Simulation summary

## WV$_4$C$_4$ [I4/m]
hybrid DFT (HSE06) results
heat of formation: -0.54 eV/atom

## TaGe2 [P4/nmm]
hybrid DFT (HSE06) results
remark: doubtful: it includes the strain energy of another functional's geometry
heat of formation: -0.19 eV/atom

## Li2SnF6 [P-31m]
TM results
heat of formation: -2.86 eV/atom

## Cs4Li4Te3Se [I4mm]
DFT (r2SCAN) results
heat of formation: -1.29 eV/atom